Computed values

According to r2SCAN+U, TlV2O5 [P21/c] has a formation enthalpy of -2.18 eV/atom.
According to DFT (r2SCAN), CuBe3GaO5 [R3m] has a formation enthalpy of -2.34 eV/atom.
At the r2SCAN+U level, nickel(II) metavanadate [P21/c] shows a formation enthalpy of -2.08 eV/atom.
According to r2SCAN+rVV10, CsNaY3(O2)F9 [P1] has a formation enthalpy of -3.77 eV/atom.
At the DFT (r2SCAN) level, CoBO3 [Pbca] shows a formation enthalpy of -1.87 eV/atom.
According to DFT (r2SCAN), YAg3OCl4 [P4/nmm] has a formation enthalpy of -1.56 eV/atom.
According to hybrid DFT (HSE06), CaMg2Sb2 [P-3m1] has a formation enthalpy of -0.85 eV/atom.
According to r2SCAN+rVV10, Cs2Sn2O3 [I213] has a formation enthalpy of -1.63 eV/atom.
According to DFT (r2SCAN), Zr3Ti2Rh3 [P63/mcm] has a formation enthalpy of -0.69 eV/atom.
At the r2SCAN+rVV10 level, Cd2Sb2O4IBr [Pm] shows a formation enthalpy of -1.27 eV/atom.
At the DFT (r2SCAN) level, Mg2CdIn6Ge3P12 [I-42m] shows a formation enthalpy of -0.35 eV/atom.
According to DFT (r2SCAN), Ga3O4 [P2/m] has a formation enthalpy of -1.92 eV/atom.
According to DFT (r2SCAN), Sc3Re2GeB2 [I4cm] has a formation enthalpy of -0.42 eV/atom.
According to DFT (r2SCAN), Ti8N7 [Fm-3m] has a formation enthalpy of -1.86 eV/atom.
According to DFT (r2SCAN), CsBa5Ru2H12OF [P4/m] has a formation enthalpy of -1.00 eV/atom.
At the DFT (r2SCAN) level, Y2NS [R-3m] shows a formation enthalpy of -2.10 eV/atom.
According to r2SCANh, LuBiS3 [Pnma] has a formation enthalpy of -1.37 eV/atom.
At the r2SCAN+rVV10 level, Bi2Sb [Imma] shows a formation enthalpy of 0.01 eV/atom.
According to DFT (r2SCAN), YMg3Hf12C4N12 [Fmm2] has a formation enthalpy of -1.64 eV/atom.
According to r2SCAN+U, NiSiO3 [R-3] has a formation enthalpy of -2.28 eV/atom.
According to DFT (r2SCAN), TiMn3 [Fm-3m] has a formation enthalpy of -0.03 eV/atom.
At the r2SCAN+rVV10 level, InSbTe [P-3m1] shows a formation enthalpy of -0.15 eV/atom.
According to HSE06+D3, lunar caustic [P212121] has a formation enthalpy of -0.23 eV/atom. In the lab, AgNO3 (Pbca) shows a formation enthalpy of -124.39 kJ/mol (298.15 K).
According to DFT (r2SCAN), BiO2F [P4/mmm] has a formation enthalpy of -0.98 eV/atom.